With r2SCAN, we obtain for a neutral vacancy on the In sublattice (site 4 of 6) in trigonal In6P5Sb (P3m1) (36-atom cell) a mean outward displacement of first-shell atoms from the defect site of -0.065 Å and a displacement d_max of the most displaced host atom of 0.096 Å.
Calculations on an O substitutional on N (site 2 of 2) in hexagonal NTa2 (P-31m) (1 in 9) with AM05 yield a DOS within ~0.4 eV of EF of 0.429 states/eV per atom.
With MEAM (force field), we obtain for the (101) surface plane of tetragonal Co3Fe2Mn (P4/mmm) (10.7 Å film) an E_surf of 2.36 J/m2.
Calculations on a 2D sheet of monoclinic InSbSe (Cm) (1 layer) with r2SCAN+rVV10 (remark: doubtful) yield an electron affinity (EA) of 3.77 eV.